Ni$_{2}$HfSi$_{2}$ (I4/mmm), pressurized to 20 GPa by r2SCAN (remark: without LO-TO splitting) -> top zone-centre optical mode 598 cm-1
ZnCu$_{3}$Y$_{2}$ (R$\bar{3}$m), with the lattice vectors of Y$_{2}$Ir$_{3}$Zn by N12 -> near-Fermi-level density of states (DOS, window half-width ≈ 0.2 eV) 0.640 states/eV per atom
GeSi (I4/mmm) by PBEsol -> bulk resistivity × MFP, c direction 5.409 10⁻¹⁶ Ω m²
Sn$_{3}$Si$_{2}$Ge (Imm2) by PBE0-1/3 -> mean atomic volume 27.1 Å³ per atom
NiCo$_{2}$Si$_{3}$P$_{6}$ (C2) by r2SCAN -> crystal density 3.736 g/cm^3, mean distance to the closest neighbouring atom 2.180 Å, cell parameter a 11.80 Å, lattice parameter b 4.969 Å, cell length c 7.305 Å, conventional unit cell angle β 112.0 deg
SbSe$_{2}$S$_{3}$F (P1) by PET-MAD-S 1.6+D3(BJ) (machine-learned potential) (remark: without LO-TO splitting) -> top zone-centre optical mode 456 cm-1
CaMgO$_{2}$ (calcium magnesium oxide) (Pmmn) by r2SCAN+D3(BJ)-ATM (remark: without LO-TO splitting) -> top zone-centre optical mode 552 cm-1
Zn$_{4}$MgSSe$_{4}$ (I$\bar{4}$m2), under uniaxial strain of -2% in the [001] direction by DD-r2SCANH -> theoretical direct gap E$_{g}$,dir 3.195 eV
MgCaAsN$_{3}$ (P2$_{1}$) by r2SCAN -> formation energy per atom -0.72 eV per atom
Li2CdSnS3Se (Cm) by r2SCAN -> mean atomic volume 23.5 Å³ per atom
TlKI$_{2}$ (R3m), uniaxial strain ∥ [11$\bar{2}$0]: +4.5%, transverse dimensions constant by PBEsol -> lowest zone-centre optic mode frequency (negative when imaginary) 36.00 cm-1, average electronic part of the relative permittivity 4.005, mean long-wavelength refractive index 2.001
Rh (rhodium) (P6$_{3}$/mmc), +2% (0001) biaxial strain by PBEsol -> product of resistivity and electron mean free path in the ab plane 4.215 10⁻¹⁶ Ω m², bulk resistivity × MFP, c direction 3.801 10⁻¹⁶ Ω m², total energy per atom referenced to zero strain 19.00 meV atom⁻¹, average in-plane stress (tensile positive) 10.40 GPa
AlGa$_{4}$Sb$_{2}$As$_{3}$ (R3m) by PET-OMat-S (machine-learned potential) -> elastic stiffness coefficient c$_{44}$ 29.47 GPa, Poisson's ratio from the Hill-averaged bulk and shear moduli 0.248, Vickers hardness predicted by an empirical model 4.792 GPa, longitudinal wave velocity of the polycrystalline aggregate 4.407 km s⁻¹, speed of sound (shear waves, polycrystal) 2.551 km s⁻¹, θ$_{D}$^el 283.2 K
ScSr$_{2}$SbO$_{6}$ (I4/m), -0.8% (110) biaxial strain by PBEsol -> lowest zone-centre optic mode frequency (negative when imaginary) -69.67 cm-1, average electronic part of the relative permittivity 4.270, mean long-wavelength refractive index 2.066
BNbO4 (F-43m), -1% biaxial strain in the (001) plane by r2SCAN -> crystal density 2.556 g/cm^3, mean distance to the closest neighbouring atom 1.517 Å, shortest O nearest-neighbour distance 1.455 Å, first-shell O bond distance (max.) 1.455 Å, strain along the (001) plane normal 1.401 %; vs experiment: unstrained BNbO4 (zircon type, I41/amd): density 5.27 g/cm³ (X-ray density)
AgTlTe (Pnma) by PBEsol -> Hill-averaged shear modulus G$_{H}$ 11.90 GPa, Young's modulus (Voigt–Reuss–Hill average) 32.86 GPa, Poisson's ratio from the Hill-averaged bulk and shear moduli 0.381, longitudinal wave velocity of the polycrystalline aggregate 2.609 km s⁻¹, speed of sound (shear waves, polycrystal) 1.145 km s⁻¹